Simulation summary

Q: What does r²SCAN+rVV10 give for the band of the O-H stretch of weakly hydrogen-bonded OH bonded to Si (2 modes per cell) at the reacting site before the step O-HfCl3* + H2O → O-HfCl2(OH)* + HCl (earlier: HfCl4 binds at O-H and loses Cl as HCl) on (101) surface of α-cristobalite SiO2 with 4.9 Q³ silanols/nm² (1.6 nm² supercell)?
A: The mean bond length ⟨r⟩ of the stretching bonds is 0.963 angstrom, the Cartesian harmonic force constant k coupling the two atoms along their bond is 49.1 eV/Å² and the hydrogen-bond length from H to Cl or O is 2.54 Å.

Q: What does rev-vdW-DF2 give for the band of the symmetric Si-C stretch of CH3 bonded to Si (mixed with the Si-N stretch of N bonded to two C and Si; one mode per cell) at the reacting site after the step N-H* + SiMe2(NMe2)2 → N-SiMe2(NMe2)* + HNMe2 on β-Si3N4(0001) covered with NH2 (6.0 nm⁻²) and NH (6.0 nm⁻²) (1.5 nm² supercell) (remark: the product may have lower forms)?
A: The mean bond length ⟨r⟩ of the stretching bonds is 1.882 angstrom.